Simulation summary

| compound | symmetry | functional | mean Bader atomic volume of lanthanum [Å³] | mean Bader atomic volume of rhodium [Å³] | mean Bader atomic volume of palladium [Å³] |
|---|---|---|---|---|---|
| La<sub>4</sub>Rh<sub>3</sub>Pd | Pmm2 | DFT (r2SCAN) | 22.4 | 25.7 | 25.7 |